Simulation summary

r²SCAN+rVV10 with PBEsol's Born charges and ε∞ gives perovskite SrTiO3 with 1 La for Sr and 1 Al for Ti in 4 formula units (lowest arrangement found, (001) film at +3% biaxial strain, space group P1, pseudocubic axes a ≤ b, single domain at 0 K and fixed strain) (remark: this method missed its lab check; for one orientation of the dopants; the cell is polar, so this may be a frozen ferroelectric's response; omits the quantum motion that keeps real SrTiO3 non-polar) a lowest principal static dielectric constant of 43.5, a middle eigenvalue of the static dielectric tensor of 84.7 and a largest eigenvalue of the static dielectric tensor of 89.4.
PBEsol gives rutile TiO2 with 1 Ti replaced by Mg and 1 oxygen vacancy in a supercell of 8 formula units (lowest arrangement found, (001) film at +2% biaxial strain, space group P1, the ideal rutile cell's axes a ≤ b, single domain at 0 K and fixed strain) (remark: the same calculation in r2SCAN+rVV10 missed its lab check; functionals disagree on whether it's polar; the cell is polar, so this may be a frozen ferroelectric's response; undoped rutile TiO2 comes out much too soft) a lowest principal static dielectric constant of 65.2, a middle eigenvalue of the static dielectric tensor of 118 and a largest eigenvalue of the static dielectric tensor of 166.
LDA gives anatase TiO2 with 1 In for Ti and 1 Ta for Ti in 8 formula units (lowest arrangement found, stress-free, space group P-42m, the ideal anatase cell's axes a ≤ b, single domain at 0 K and fixed strain) (remark: the same calculation in r2SCAN+rVV10 missed its lab check; functionals disagree over twofold along one direction; functionals disagree on whether it's polar; its symmetry isn't settled) a lowest principal static dielectric constant of 20.2, a middle eigenvalue of the static dielectric tensor of 86.1 and a largest eigenvalue of the static dielectric tensor of 86.1.
PBEsol predicts that Ruddlesden-Popper Ba3Ti2O7 ((001) film at +2% biaxial strain, space group Fmm2, the ideal Ruddlesden-Popper cell's axes a ≤ b, single domain at 0 K and fixed strain) (remark: the same calculation in r2SCAN+rVV10 missed its lab check; the cell is polar, so this may be a frozen ferroelectric's response) has a lowest principal static dielectric constant of 24.3, a middle eigenvalue of the static dielectric tensor of 27.2 and a largest eigenvalue of the static dielectric tensor of 42.7.
LDA gives Sn-doped rutile TiO2 (1 Sn replacing Ti in 8 formula units) (stress-free, space group C2/m, the ideal rutile cell's axes a ≤ b, single domain at 0 K and fixed strain) (remark: the same calculation in r2SCAN+rVV10 missed its lab check; undoped rutile TiO2 comes out much too soft) a lowest principal static dielectric constant of 179, a middle eigenvalue of the static dielectric tensor of 187 and a largest eigenvalue of the static dielectric tensor of 650.
LDA gives perovskite SrTiO3 with 1 Hf for Ti in 4 formula units ((111) film clamped to the lattice of SrRuO3, space group P1, pseudocubic axes a ≤ b ≤ c, single domain at 0 K and fixed strain) (remark: the same calculation in r2SCAN+rVV10 missed its lab check; functionals disagree over twofold along one direction; for one orientation of the dopants; the cell is polar, so this may be a frozen ferroelectric's response; omits the quantum motion that keeps real SrTiO3 non-polar) a lowest principal static dielectric constant of 69.1, a middle eigenvalue of the static dielectric tensor of 181 and a largest eigenvalue of the static dielectric tensor of 306.
LDA predicts that CaTiO3 perovskite ((001) film at +3% biaxial strain, space group Pmn21, pseudocubic axes a ≤ b, single domain at 0 K and fixed strain) (remark: the same calculation in r2SCAN+rVV10 missed its lab check; the cell is polar, so this may be a frozen ferroelectric's response; r2SCAN+rVV10 overestimates undoped CaTiO3's permittivity) has a lowest principal static dielectric constant of 44.6, a middle eigenvalue of the static dielectric tensor of 54.2 and a largest eigenvalue of the static dielectric tensor of 60.0.
r²SCAN+rVV10 with PBEsol's Born charges and ε∞ gives rutile TiO2 with 2 Ti replaced by Al and 1 oxygen vacancy in a supercell of 16 formula units (lowest arrangement found, (100) film at +1% biaxial strain, space group P1, the ideal rutile cell's axes, single domain at 0 K and fixed strain) (remark: this method missed its lab check; the rutile cell can't hold a distortion that may lower it; the cell is polar, so this may be a frozen ferroelectric's response; undoped rutile TiO2 comes out much too soft) a lowest principal static dielectric constant of 68.7, a middle eigenvalue of the static dielectric tensor of 131 and a largest eigenvalue of the static dielectric tensor of 357.
r²SCAN+rVV10 with PBEsol's Born charges and ε∞ gives TiO2 in the rutile structure with Mg on 1 of the Ti sites and H on 2 of the interstitial sites in 8 formula units (lowest arrangement found, stress-free, space group Cm, the ideal rutile cell's axes a ≤ b, single domain at 0 K and fixed strain) (remark: this method missed its lab check; undoped rutile TiO2 comes out much too soft) a lowest principal static dielectric constant of 40.9, a middle eigenvalue of the static dielectric tensor of 44.5 and a largest eigenvalue of the static dielectric tensor of 89.5.
PBEsol predicts that SrTiO3 perovskite with 2 Sc on Ti sites and 1 oxygen vacancy per 4 f.u. (lowest arrangement found, stress-free, space group Cm, pseudocubic axes a ≤ b ≤ c, single domain at 0 K and fixed strain) (remark: the same calculation in r2SCAN+rVV10 missed its lab check; omits the quantum motion that keeps real SrTiO3 non-polar) has a lowest principal static dielectric constant of 24.5, a middle eigenvalue of the static dielectric tensor of 31.9 and a largest eigenvalue of the static dielectric tensor of 33.2.
r²SCAN+rVV10 with PBEsol's Born charges and ε∞ predicts that Zr-substituted perovskite SrTiO3 (1 Zr on Ti sites per 4 formula units) (stress-free, space group P1, pseudocubic axes a ≤ b ≤ c, single domain at 0 K and fixed strain) (remark: this method missed its lab check; the cell is polar, so this may be a frozen ferroelectric's response; its symmetry isn't settled; omits the quantum motion that keeps real SrTiO3 non-polar) has a lowest principal static dielectric constant of 47.2, a middle eigenvalue of the static dielectric tensor of 159 and a largest eigenvalue of the static dielectric tensor of 212.
LDA gives Ruddlesden-Popper Sr4Ti3O10 ((001) film clamped to the lattice of SrRuO3, space group Cmce, the ideal Ruddlesden-Popper cell's axes a ≤ b, single domain at 0 K and fixed strain) (remark: the same calculation in r2SCAN+rVV10 missed its lab check; functionals disagree on whether it's polar; its symmetry isn't settled) a lowest principal static dielectric constant of 34.2, a middle eigenvalue of the static dielectric tensor of 330 and a largest eigenvalue of the static dielectric tensor of 361.
PBEsol gives rutile TiO2 with 2 Y for Ti and 1 O vacancy in 8 formula units (lowest arrangement found, (110) film at +2% biaxial strain, space group Imm2, the ideal rutile cell's axes a ≤ b, single domain at 0 K and fixed strain) (remark: the same calculation in r2SCAN+rVV10 missed its lab check; for one orientation of the dopants; undoped rutile TiO2 comes out much too soft) a lowest principal static dielectric constant of 14.3, a middle eigenvalue of the static dielectric tensor of 61.2 and a largest eigenvalue of the static dielectric tensor of 100.
PBEsol predicts that a (100) superlattice of rutile TiO2 and SiO2 (7 and 1 cation planes in turn, stress-free, space group P2/m, the ideal rutile cell's axes, single domain at 0 K and fixed strain) (remark: the same calculation in r2SCAN+rVV10 missed its lab check; undoped rutile TiO2 comes out much too soft) has a lowest principal static dielectric constant of 70.6, a middle eigenvalue of the static dielectric tensor of 115 and a largest eigenvalue of the static dielectric tensor of 336.
r²SCAN+rVV10 with PBEsol's Born charges and ε∞ predicts that perovskite SrTiO3 with 1 Bi and 1 Na both substituting for Sr per 4 formula units (lowest arrangement found, stress-free, space group Pm, pseudocubic axes a ≤ b ≤ c, single domain at 0 K and fixed strain) (remark: this method missed its lab check; the cell is polar, so this may be a frozen ferroelectric's response; omits the quantum motion that keeps real SrTiO3 non-polar) has a lowest principal static dielectric constant of 29.8, a middle eigenvalue of the static dielectric tensor of 65.6 and a largest eigenvalue of the static dielectric tensor of 74.3.
LDA gives rutile TiO2 with 2 Ti replaced by La and 1 oxygen vacancy in a supercell of 16 formula units (lowest arrangement found, stress-free, space group P1, the ideal rutile cell's axes a ≤ b, single domain at 0 K and fixed strain) (remark: the same calculation in r2SCAN+rVV10 missed its lab check; the rutile cell is partly reconstructed; the rutile cell can't hold a distortion that may lower it; the cell is polar, so this may be a frozen ferroelectric's response; undoped rutile TiO2 comes out much too soft) a lowest principal static dielectric constant of 49.8, a middle eigenvalue of the static dielectric tensor of 69.4 and a largest eigenvalue of the static dielectric tensor of 100.
PBEsol predicts that NaTaO3 perovskite ((001) film at -2% biaxial strain, space group Pnma, pseudocubic axes a ≤ b, single domain at 0 K and fixed strain) (remark: the same calculation in r2SCAN+rVV10 missed its lab check; a very soft mode makes the permittivity uncertain normal to the film; functionals disagree over twofold along one direction; the soft mode is very sensitive to the pseudopotentials) has a lowest principal static dielectric constant of 76.6, a middle eigenvalue of the static dielectric tensor of 82.4 and a largest eigenvalue of the static dielectric tensor of 3960.
PBEsol gives SrSnO3 perovskite ((001) film at -2% biaxial strain, space group P21/m, pseudocubic axes a ≤ b, single domain at 0 K and fixed strain) (remark: not checked against measurements) a lowest principal static dielectric constant of 14.1, a middle eigenvalue of the static dielectric tensor of 15.8 and a largest eigenvalue of the static dielectric tensor of 18.7.
r²SCAN+rVV10 with PBEsol's Born charges and ε∞ gives TiO2 in the rutile structure with Al on 1 of the Ti sites and H on 1 of the interstitial sites in 16 formula units (lowest arrangement found, stress-free, space group P1, the ideal rutile cell's axes a ≤ b, single domain at 0 K and fixed strain) (remark: this method missed its lab check; the rutile cell can't hold a distortion that may lower it; functionals disagree over twofold along one direction; the cell is polar, so this may be a frozen ferroelectric's response; undoped rutile TiO2 comes out much too soft) a lowest principal static dielectric constant of 112, a middle eigenvalue of the static dielectric tensor of 145 and a largest eigenvalue of the static dielectric tensor of 237.
PBEsol gives rutile TiO2 with 2 Ti replaced by Al and 1 oxygen vacancy in a supercell of 16 formula units (lowest arrangement found, (101) film strained 50% of the way to the lattice of RuO2, space group P1, the ideal rutile cell's axes, single domain at 0 K and fixed strain) (remark: the same calculation in r2SCAN+rVV10 missed its lab check; the rutile cell can't hold a distortion that may lower it; for one orientation of the dopants; the cell is polar, so this may be a frozen ferroelectric's response; undoped rutile TiO2 comes out much too soft) a lowest principal static dielectric constant of 68.9, a middle eigenvalue of the static dielectric tensor of 137 and a largest eigenvalue of the static dielectric tensor of 480.
LDA predicts that B1 MgO with 2 substitutional Be on the Mg sublattice per 16-formula-unit supercell (one quasi-random cell, stress-free, space group Cm, pseudocubic axes a ≤ b ≤ c, single domain at 0 K and fixed strain) (remark: the same calculation in r2SCAN+rVV10 missed its lab check; r2SCAN+rVV10 misses the rise in permittivity seen in real (Be,Mg)O films) has a lowest principal static dielectric constant of 9.20, a middle eigenvalue of the static dielectric tensor of 10.0 and a largest eigenvalue of the static dielectric tensor of 10.4.
LDA gives a SrTiO3/BaZrO3 superlattice (perovskite structure, (001) orientation) (3 and 1 cation planes in turn, stress-free, space group Pc, pseudocubic axes a ≤ b, single domain at 0 K and fixed strain) (remark: the same calculation in r2SCAN+rVV10 missed its lab check; the cell is polar, so this may be a frozen ferroelectric's response; omits the quantum motion that keeps real SrTiO3 non-polar) a lowest principal static dielectric constant of 52.0, a middle eigenvalue of the static dielectric tensor of 78.9 and a largest eigenvalue of the static dielectric tensor of 82.0.
LDA predicts that anatase TiO2 ((112) film at +1% biaxial strain, space group C2/c, the ideal anatase cell's axes a ≤ b, single domain at 0 K and fixed strain) (remark: the same calculation in r2SCAN+rVV10 missed its lab check) has a lowest principal static dielectric constant of 27.9, a middle eigenvalue of the static dielectric tensor of 53.6 and a largest eigenvalue of the static dielectric tensor of 57.3.
PBEsol gives CaTiO3 perovskite ((001) film clamped to the lattice of SrVO3, space group P21/m, pseudocubic axes a ≤ b, single domain at 0 K and fixed strain) (remark: the same calculation in r2SCAN+rVV10 missed its lab check; a very soft mode makes the permittivity uncertain normal to the film; functionals disagree over twofold along one direction; its symmetry isn't settled; r2SCAN+rVV10 overestimates undoped CaTiO3's permittivity) a lowest principal static dielectric constant of 630, a middle eigenvalue of the static dielectric tensor of 4900 and a lower bound on the highest principal static permittivity of 3000.
PBEsol predicts that (Y, W) co-doped rutile TiO2 with 2 Y and 1 W on Ti sites in 8 formula units (lowest arrangement found, stress-free, space group Imm2, the ideal rutile cell's axes a ≤ b, single domain at 0 K and fixed strain) (remark: the same calculation in r2SCAN+rVV10 missed its lab check; the cell is polar, so this may be a frozen ferroelectric's response; undoped rutile TiO2 comes out much too soft) has a lowest principal static dielectric constant of 19.3, a middle eigenvalue of the static dielectric tensor of 41.7 and a largest eigenvalue of the static dielectric tensor of 96.5.
LDA gives rock-salt MgO with 4 Be for Mg in 16 formula units (one quasi-random cell, (111) film at -1% biaxial strain, space group P1, pseudocubic axes a ≤ b ≤ c, single domain at 0 K and fixed strain) (remark: the same calculation in r2SCAN+rVV10 missed its lab check; for one orientation of the dopants; r2SCAN+rVV10 misses the rise in permittivity seen in real (Be,Mg)O films) a lowest principal static dielectric constant of 8.56, a middle eigenvalue of the static dielectric tensor of 8.90 and a largest eigenvalue of the static dielectric tensor of 11.8.
PBEsol predicts that rutile-structured TiO2 ((101) film strained 50% of the way to the lattice of MoO2, space group P1, the ideal rutile cell's axes, single domain at 0 K and fixed strain) (remark: the same calculation in r2SCAN+rVV10 missed its lab check; undoped rutile TiO2 comes out much too soft) has a lowest principal static dielectric constant of 129, a middle eigenvalue of the static dielectric tensor of 168 and a largest eigenvalue of the static dielectric tensor of 461.
LDA gives rutile TiO2 with 1 Pb for Ti and 1 O vacancy in 12 formula units (lowest arrangement found, stress-free, space group Pm, the ideal rutile cell's axes a ≤ b, single domain at 0 K and fixed strain) (remark: the same calculation in r2SCAN+rVV10 missed its lab check; the rutile cell is partly reconstructed; the rutile cell can't hold a distortion that may lower it; the cell is polar, so this may be a frozen ferroelectric's response; undoped rutile TiO2 comes out much too soft) a lowest principal static dielectric constant of 79.3, a middle eigenvalue of the static dielectric tensor of 90.2 and a largest eigenvalue of the static dielectric tensor of 275.
r²SCAN+rVV10 with PBEsol's Born charges and ε∞ predicts that perovskite LaLuO3 ((001) film at 0% biaxial strain, space group Pnma, pseudocubic axes a ≤ b, single domain at 0 K and fixed strain) (remark: not checked against measurements) has a lowest principal static dielectric constant of 25.9, a middle eigenvalue of the static dielectric tensor of 28.9 and a largest eigenvalue of the static dielectric tensor of 32.4.
r²SCAN+rVV10 with PBEsol's Born charges and ε∞ gives calcium-doped TiO2 anatase with interstitial hydrogen (1 Ca in place of Ti and 2 H_int in 16 formula units) (lowest arrangement found, stress-free, space group C2, the ideal anatase cell's axes a ≤ b, single domain at 0 K and fixed strain) (remark: this method missed its lab check) a lowest principal static dielectric constant of 27.6, a middle eigenvalue of the static dielectric tensor of 47.7 and a largest eigenvalue of the static dielectric tensor of 53.2.
PBEsol predicts that CaZrO3 perovskite ((110) film at -2% biaxial strain, space group Pnma, pseudocubic axes a ≤ b, single domain at 0 K and fixed strain) (remark: not checked against measurements) has a lowest principal static dielectric constant of 30.2, a middle eigenvalue of the static dielectric tensor of 31.1 and a largest eigenvalue of the static dielectric tensor of 38.5.
LDA predicts that anatase TiO2 with 1 Ce for Ti in 16 formula units (stress-free, space group C2, the ideal anatase cell's axes a ≤ b, single domain at 0 K and fixed strain) (remark: the same calculation in r2SCAN+rVV10 missed its lab check; a very soft mode makes the permittivity uncertain along one axis) has a lowest principal static dielectric constant of 28.5, a middle eigenvalue of the static dielectric tensor of 95.9 and a largest eigenvalue of the static dielectric tensor of 96.5.